First-principles data

## BaCuO<sub>6</sub>I [P312], S incorporated on the O sublattice (S<sub>O</sub>), 4.17% S doping
DFT-r2SCAN results
a: 5.189 angstrom
c-axis lattice parameter: 5.832 angstrom
average distance from the dopant site to its 2 nearest neighbors: 2.351 angstrom
change in average atomic volume: 2.166 %

## MnCo<sub>3</sub>Al<sub>2</sub> [P4/mmm]
DFT-r2SCAN results
DOS within ~0.2 eV of E<sub>F</sub>: 0.443 states/eV per atom
spin polarisation near the Fermi level: 41.77 %
Hill shear modulus: 123.2 GPa
Hill Young's modulus E<sub>H</sub>: 299.8 GPa
elastic stiffness c11: 285.7 GPa
elastic stiffness c12: 116.7 GPa

## Ta<sub>3</sub>NbIr<sub>8</sub> [P1]
OFR2 results
DOS within ~0.4 eV of E<sub>F</sub>: 0.628 states/eV per atom

## MnFe3Si8 [P4/mmm]
optB86b-vdW results
DOS within ~0.4 eV of E<sub>F</sub>: 0.467 states/eV per atom
spin polarisation near the Fermi level: -6.05 %
maximum atom-resolved spin moment: 0.278 μB

## HfTi<sub>2</sub>NbN<sub>4</sub> [Cmmm], Se incorporated on the N sublattice (Se<sub>N</sub>) (next to 2 Hf, 2 Nb and 2 Ti), on 1 of 16 sublattice sites
r2SCAN+SOC results
remark: doubtful: it includes the strain energy of another functional's geometry
substitution energy E<sub>sub</sub>: 4.64 eV

## Zr<sub>4</sub>Sb<sub>2</sub>AsP [P-3m1], (11-20) surface plane, d<sub>slab</sub> = 9.6 Å
SOGGA results
remark: doubtful: it includes the strain energy of another functional's geometry
specific surface energy: 1.77 J/m²

## MgLa<sub>2</sub>PtO<sub>6</sub> [P2<sub>1</sub>/c]
DFT-HSE06 results
calculated largest E<sub>g</sub> near the Fermi energy: 3.969 eV
calculated HOMO-LUMO gap: 3.969 eV

## Ta<sub>3</sub>Nb<sub>2</sub>VC<sub>6</sub> [C2/m], (010) surface plane, d<sub>slab</sub> = 4.7 Å
DFT-r2SCAN results
specific surface energy: 3.56 J/m²

## ramsdellite-type TiO<sub>2</sub>, Lu incorporated on the Ti sublattice (Lu<sub>Ti</sub>), on 1 of 8 sublattice sites
DFT-HSE06 results
a: 9.723 angstrom
b-axis lattice constant: 3.029 angstrom
c-axis lattice parameter: 4.957 angstrom
average distance from the dopant site to its 6 nearest neighbors: 2.183 angstrom
change in average atomic volume: 7.135 %

## BeSnPAs [Cc], Al incorporated on the Be sublattice (Al<sub>Be</sub>), on 1 of 8 sublattice sites
MACE-MPA-0 (machine-learned potential) results
substitution energy E<sub>sub</sub>: -0.33 eV

## Fe5AlSi4 [P4/mmm], (101) surface, 5.4 Å film
PET-OMat-S (machine-learned potential) results
specific surface energy: 2.67 J/m²

## Hg2ZnSeTe2 [Cm]
DFT-r2SCAN results
formation energy: -0.34 eV per atom

## Y3RuO6 [R-3], neutral Cu interstitial, 40-atom cell, from the pure elements
vdW-DF-cx results
remark: doubtful: it includes the strain energy of another functional's geometry
E<sub>form</sub>: 2.53 eV

## TiPt2S2Se4 [P-3m1], P substituting for Se (site 1 of 2), 1 in 16
v2-sregTM results
DOS within ~0.4 eV of E<sub>F</sub>: 0.380 states/eV per atom

## rock-salt HfC, Ga incorporated on the Hf sublattice (Ga<sub>Hf</sub>), on 1 of 16 sublattice sites
r2SCAN-L results
DOS within ~0.4 eV of E<sub>F</sub>: 0.204 states/eV per atom

## Cd<sub>2</sub>SnGeAs<sub>4</sub> [I-42m], (100) surface plane, d<sub>slab</sub> = 5.9 Å
DFT (LDA) results
CBM depth below vacuum: 4.73 eV

## HfPtNi<sub>4</sub> [F-43m]
DFT-PBEsol results
DOS within ~0.4 eV of E<sub>F</sub>: 1.156 states/eV per atom

## Pd<sub>2</sub>Au<sub>5</sub>Ag<sub>2</sub> [C2/m]
PET-OMAD-S (machine-learned potential) results
Hill shear modulus: 38.39 GPa
Hill Young's modulus E<sub>H</sub>: 106.4 GPa
Poisson's ratio ν<sub>H</sub> in the Hill approximation: 0.386
polycrystalline P-wave velocity: 3.593 km/s
polycrystalline transverse sound velocity: 1.547 km/s
Debye temperature from elastic constants: 205.4 K

## SrMnGe [P4/nmm], (100) surface, 4.0 Å film
HSE12 results
magnetic moment: 1.46 μB/atom

## TiIr<sub>2</sub> [Cmmm], (100) surface plane, d<sub>slab</sub> = 7.7 Å
DFT-r2SCAN results
specific surface energy: 3.18 J/m²

## TaCuGa<sub>2</sub> [P4/mmm]
DFT (LDA) results
DOS within ~0.4 eV of E<sub>F</sub>: 0.235 states/eV per atom

## Sc2Se [Pnma]
PET-OMat-S (machine-learned potential) results
mean atomic volume: 20.6 Å^3/atom

## Zr<sub>4</sub>Rh<sub>4</sub>SbAs<sub>3</sub> [P-43m]
DFT-HSE06 results
mass density: 8.208 g cm⁻³
avg. NN distance r<sub>NN</sub>: 2.632 angstrom
a: 6.102 angstrom
mean separation ⟨d⟩ between antimony and its 4 closest neighbors: 2.675 angstrom
mean separation ⟨d⟩ between arsenic and its 4 closest neighbors: 2.632 angstrom

## ScSiSe<sub>3</sub> [R-3], ultrathin sheet, 4-layer slab
r2SCAN+D3(BJ) results
avg. NN distance r<sub>NN</sub>: 2.366 angstrom
thickness t measured between outermost atomic centres: 23.36 angstrom
average layer spacing d<sub>avg</sub>: 6.641 angstrom